{"formula": "Al5Pt4Ge", "sg": "Cmmm", "xc": "LAK", "electronic density of states near the Fermi level (within about 0.2 eV) [states/eV per atom]": 0.272}
{"formula": "In2AgCu2Pd3", "sg": "R3m", "xc": "optPBE-vdW", "electronic density of states near the Fermi level (within about 0.2 eV) [states/eV per atom]": 0.362}
{"formula": "CoIr3", "sg": "I4/mmm", "case": "uniaxially strained by -2% along [001]", "xc": "r2SCAN meta-GGA", "electronic density of states near the Fermi level (within about 0.2 eV) [states/eV per atom]": 0.721, "average band velocity magnitude at E_F [10⁵ m/s]": 4.945, "spin polarization ratio near the Fermi energy [%]": -17.08, "maximum local spin moment [Bohr magnetons]": 2.061}
{"formula": "UMn2Ge2", "sg": "I4/mmm", "case": "+1.2% biaxial strain in the (001) plane", "xc": "DFT (PBEsol)", "electronic density of states near the Fermi level (within about 0.2 eV) [states/eV per atom]": 1.710, "spin polarization ratio near the Fermi energy [%]": 62.51, "maximum local spin moment [Bohr magnetons]": 1.793, "elastic strain energy [meV atom⁻¹]": 3.683, "direction-averaged in-plane stress σ_ip (positive for tension) [GPa]": 2.809}
{"formula": "IrOs5", "sg": "Amm2", "xc": "r2SCAN meta-GGA", "electronic density of states near the Fermi level (within about 0.2 eV) [states/eV per atom]": 0.554}
{"formula": "Rh8Co", "sg": "I4/mmm", "xc": "DFT (PBEsol)", "remark": "doubtful: the run may have ended in a false, metastable or unconverged electronic or spin state", "electronic density of states near the Fermi level (within about 0.2 eV) [states/eV per atom]": 1.397}
{"formula": "Mo6WTa2", "sg": "C2/m", "case": "uniaxially strained by +1% along [001]", "xc": "HSE06 hybrid DFT", "electronic density of states near the Fermi level (within about 0.2 eV) [states/eV per atom]": 0.386, "elastic strain energy [meV atom⁻¹]": 1.447, "σ (uniaxial, tension positive) [GPa]": 3.087}
{"formula": "BiNiPbF", "sg": "P4/nmm", "case": "uniaxially strained by -0.75% along [001]", "xc": "r2SCAN meta-GGA", "remark": "doubtful: the k-mesh, or the interpolation on it, may be too coarse", "electronic density of states near the Fermi level (within about 0.2 eV) [states/eV per atom]": 0.613}
{"formula": "In2Au6Ni", "sg": "C2/m", "xc": "DFT (PBEsol)", "electronic density of states near the Fermi level (within about 0.2 eV) [states/eV per atom]": 0.365}
{"formula": "Al8Pb", "sg": "I4/mmm", "xc": "r²SCAN+SOC", "electronic density of states near the Fermi level (within about 0.2 eV) [states/eV per atom]": 0.391}
{"formula": "rhodium monoarsenide", "sg": "Pnma", "case": "uniaxially strained by +1.6% along [001]", "xc": "WC", "electronic density of states near the Fermi level (within about 0.2 eV) [states/eV per atom]": 0.497}
{"formula": "Ni4CoY2Si3", "sg": "P-4m2", "case": "uniaxially strained by +2% along [100]", "xc": "LDA (VWN)", "electronic density of states near the Fermi level (within about 0.2 eV) [states/eV per atom]": 0.863, "spin polarization ratio near the Fermi energy [%]": -21.04, "maximum local spin moment [Bohr magnetons]": 1.414}
{"formula": "V2Ti2C3", "sg": "R3m", "case": "at 12 GPa", "xc": "WC", "electronic density of states near the Fermi level (within about 0.2 eV) [states/eV per atom]": 0.459}
{"formula": "GaAu4Ca5", "sg": "P4/mmm", "xc": "r2SCAN meta-GGA", "remark": "doubtful", "electronic density of states near the Fermi level (within about 0.2 eV) [states/eV per atom]": 0.644}
{"formula": "SrCuO2", "sg": "Cmcm", "case": "-2% uniaxial strain along [010]", "xc": "DFT (PBEsol)", "electronic density of states near the Fermi level (within about 0.2 eV) [states/eV per atom]": 0.731, "maximum local spin moment [Bohr magnetons]": 0.000}
{"formula": "A15 Nb3Si", "sg": "Pm-3n", "case": "ε_biax = +2.4% in the (111) plane, all other strains zero", "xc": "vdW-DF2", "electronic density of states near the Fermi level (within about 0.2 eV) [states/eV per atom]": 1.418}
{"formula": "PuAu5", "sg": "P6/mmm", "xc": "SCAN+rVV10", "electronic density of states near the Fermi level (within about 0.2 eV) [states/eV per atom]": 2.571, "spin polarization ratio near the Fermi energy [%]": 87.40, "maximum local spin moment [Bohr magnetons]": 5.532}
{"formula": "RhCoFeV", "sg": "Pmmm", "xc": "DFT (PBEsol)", "electronic density of states near the Fermi level (within about 0.2 eV) [states/eV per atom]": 0.872, "average band velocity magnitude at E_F [10⁵ m/s]": 3.303, "spin polarization ratio near the Fermi energy [%]": -9.52, "maximum local spin moment [Bohr magnetons]": 1.567, "magnetocrystalline anisotropy energy density (positive for an easy axis) [MJ/m³]": -0.246, "orbital magnetic moment μ_L of the most magnetic species [Bohr magnetons]": 0.047}
{"formula": "iron diboride", "sg": "P6/mmm", "case": "lattice fixed to that of TaB2", "xc": "DFT (PBEsol)", "electronic density of states near the Fermi level (within about 0.2 eV) [states/eV per atom]": 0.620, "average band velocity magnitude at E_F [10⁵ m/s]": 3.264, "spin polarization ratio near the Fermi energy [%]": -4.60, "arithmetic mean of the Voigt and Reuss shear moduli [GPa]": 44.47, "E_Hill [GPa]": 115.8, "elastic stiffness constant C11 [GPa]": 321.4}
{"formula": "La4O3", "sg": "I4/mmm", "xc": "HSE06 hybrid DFT", "electronic density of states near the Fermi level (within about 0.2 eV) [states/eV per atom]": 0.495}
{"formula": "manganese metal", "sg": "Fm-3m", "case": "at 10 GPa", "xc": "HSE06 hybrid DFT", "electronic density of states near the Fermi level (within about 0.2 eV) [states/eV per atom]": 0.510, "average band velocity magnitude at E_F [10⁵ m/s]": 8.791}
{"formula": "GePbC", "sg": "I-4m2", "xc": "DFT (PBEsol)", "electronic density of states near the Fermi level (within about 0.2 eV) [states/eV per atom]": 0.536}
{"formula": "VMo4Sn", "sg": "Cmmm", "case": "at 1.5 GPa", "xc": "DFT (PBEsol)", "electronic density of states near the Fermi level (within about 0.2 eV) [states/eV per atom]": 1.002}
{"formula": "TlPtF3", "sg": "Pm-3m", "xc": "r2SCAN meta-GGA", "electronic density of states near the Fermi level (within about 0.2 eV) [states/eV per atom]": 0.263}
{"formula": "Sn2CdPbSe4", "sg": "I4/mmm", "case": "lattice fixed to that of PbCdSn2S4", "xc": "r2SCAN meta-GGA", "electronic density of states near the Fermi level (within about 0.2 eV) [states/eV per atom]": 0.062}
{"formula": "CuSr2O2ClI", "sg": "I4mm", "xc": "r2SCAN meta-GGA", "electronic density of states near the Fermi level (within about 0.2 eV) [states/eV per atom]": 0.126}
{"formula": "NiLiNaCsO2", "sg": "I-4m2", "xc": "r2SCAN meta-GGA", "electronic density of states near the Fermi level (within about 0.2 eV) [states/eV per atom]": 0.812, "spin polarization ratio near the Fermi energy [%]": -100, "maximum local spin moment [Bohr magnetons]": 0.802}
{"formula": "NiCe", "sg": "Cmcm", "case": "under uniaxial strain of +1% in the [010] direction, other dimensions fixed", "xc": "HSE06 hybrid DFT", "electronic density of states near the Fermi level (within about 0.2 eV) [states/eV per atom]": 0.718, "average band velocity magnitude at E_F [10⁵ m/s]": 2.937}
{"formula": "CoRu3Mn", "sg": "I4mm", "case": "lattice fixed to that of MnFe3Co", "xc": "HSE06 hybrid DFT", "electronic density of states near the Fermi level (within about 0.2 eV) [states/eV per atom]": 0.455, "spin polarization ratio near the Fermi energy [%]": 2.90, "maximum local spin moment [Bohr magnetons]": 3.445}
{"formula": "Al3ZnNi4La2", "sg": "P-4m2", "xc": "vdW-DF", "electronic density of states near the Fermi level (within about 0.2 eV) [states/eV per atom]": 0.786}
{"formula": "CdPt5Si", "sg": "P4/mmm", "xc": "r²SCAN+SOC", "electronic density of states near the Fermi level (within about 0.2 eV) [states/eV per atom]": 0.570}
{"formula": "Zr4MoN4", "sg": "I4/m", "case": "+0.75% biaxial strain in the (001) plane", "xc": "r2SCAN meta-GGA", "electronic density of states near the Fermi level (within about 0.2 eV) [states/eV per atom]": 0.222, "elastic strain energy [meV atom⁻¹]": 2.462, "direction-averaged in-plane stress σ_ip (positive for tension) [GPa]": 4.232}